First-principles data

| Compound | Space group | Functional | Formation energy [eV/atom] |
|---|---|---|---|
| Fe8Ni3CuO16 | C2 | PBE+U | -1.50 |